Computed values

formula & symmetry & theory & result \\
\hline
TaW2 & I4/mmm & PBEsol & density of states within about 0.2 eV of the Fermi level 0.387 states/eV per atom; mean Fermi velocity 8.065 10⁵ m/s; shear modulus (Hill average) 128.8 GPa; Young's modulus (Hill average) 335.9 GPa; Poisson's ratio (Hill average) 0.303; longitudinal speed of sound in a polycrystal 4.944 km/s \\
molybdenum & - & RPBE & density of states within about 0.2 eV of the Fermi level 0.624 states/eV per atom; mean Fermi velocity 8.088 10⁵ m/s \\
FeSi-type AlPt & - & LDA & density of states within about 0.2 eV of the Fermi level 0.209 states/eV per atom \\
AlB2-type scandium diboride & - & PW91 & density of states within about 0.2 eV of the Fermi level 0.310 states/eV per atom; mean Fermi velocity 5.926 10⁵ m/s \\